Simulation summary

Q: What does r2SCAN+rVV10 give for a C$_\text{i}$ center in 3R-MoS$_{2}$ (space group R3m)?
A: The QTAIM charge of the C atom with the defect in the -1 charge state is -1.07 e and the QTAIM charge of the C atom with the defect in the -2 charge state is -1.05 e.

Task: estimate the r2SCAN result for C on O's site in α-Al2O3 (space group R-3c).
Answer: QTAIM charge of the C atom with the defect in the +6 charge state 2.39 e and QTAIM charge of the C atom with the defect in the +5 charge state 1.73 e

Task: estimate the r2SCAN result for a C$_\text{Si}$ center in sinoite (Si$_{2}$ON$_{2}$) (remark: this charge state isn't settled).
Answer: QTAIM charge of the C atom with the defect in the -4 charge state -0.74 e